Pb4SnSeTe4 (R-3m), In_Sn, 1 out of 4
functional: DFT-r2SCAN
unit-cell edge length a: 4.534 Å
c-axis lattice parameter: 55.80 Å
mean distance between the dopant and its 6 nearest neighbours: 3.170 Å
per-atom volume change ΔV/V0: -0.354 %

Ti2NbGe6, film, in (001) orientation,, film thickness ca. 14 Å, {0001} surface in the underlying hexagonal setting, Hf substitution at the outermost Ti positions
functional: DFT-r2SCAN
WF: 3.73 eV